First-principles data

ordered InSe₀.₂₅S₀.₇₅ in Cm | LDA | harmonic mean of the directional hole effective masses 0.154 m₀
FeNb2S6 in Cm, -0.8% uniaxial strain along [010] | rVV10 (remark: doubtful: two programs disagree under rVV10) | harmonic mean of the directional hole effective masses 2.583 m₀